DFT results

## TiAg₂Al₉ (space group #123), zinc-for-silver substitution, site fraction 1/8
PET-OMAD-S (machine-learned potential) results
substitution energy: -0.07 eV

## BaGa3Al4 (space group P4/mmm), Ge substituting for Ga (8-fold site), 1 in 24
PBEsol results
substitution energy: 0.19 eV

## Ag6Al (space group C2/m), Pt substituting for Ag (next to 11 Ag and 1 Al), 1 in 24
BEEF-vdW results
remark: doubtful: it includes the strain energy of another functional's geometry
substitution energy: -0.40 eV

## 2H-tantalum disulphide, antimony-for-sulfur substitution, site fraction 1/16
rVV10 results
substitution energy: 2.50 eV

## Mg₉In₂Al (space group #123), gallium-for-magnesium substitution (site 1 of 4), site fraction 1/36
SOGGA results
substitution energy: -0.14 eV

## InAsS (space group #11), tellurium-for-arsenic substitution, site fraction 1/8
PBEsol results
substitution energy: 0.13 eV

## Pt₃Ag₄ (space group #146), magnesium-for-silver substitution (site 1 of 2), site fraction 1/16
vdW-DF3-opt2 results
substitution energy: -1.59 eV

## delta-Pd₂Al₃ (space group #164), silver-for-palladium substitution, site fraction 1/18
PET-OMat-S (machine-learned potential) results
substitution energy: 1.79 eV

## CuAl₂Se₄ (space group #111), antimony-for-selenium substitution, site fraction 1/16
r²SCAN+SOC results
remark: doubtful: it includes the strain energy of another functional's geometry
substitution energy: 1.45 eV

## Ba₃In₂P₄ (space group #15), gallium-for-indium substitution, site fraction 1/8
r²SCAN results
substitution energy: 0.00 eV

## In₄Sb₃Se (space group #121), germanium-for-antimony substitution (site 2 of 2), site fraction 1/12
r²SCAN+rVV10+SOC results
remark: doubtful: it includes the strain energy of another functional's geometry
substitution energy: -0.33 eV

## YPt₃Ga₃ (space group #148), strontium-for-yttrium substitution, site fraction 1/4
r²SCAN results
substitution energy: 1.40 eV

## FrK₂As (space group #225), cesium-for-potassium substitution, site fraction 1/16
PBEsol results
substitution energy: 0.09 eV

## Zr6GaBi (space group Pm-3), Hf substituting for Zr, 1 in 24
PBEsol results
substitution energy: 0.22 eV

## Y₃Ag₃Ga₈ (space group #12), lutetium-for-yttrium substitution (17-fold site), site fraction 1/6
PBEsol results
substitution energy: 0.37 eV

## LiSr₃Be₃B₃O₉F₄ (space group #160), sulfur-for-fluorine substitution (3-fold site), site fraction 1/8
r²SCAN results
substitution energy: 7.41 eV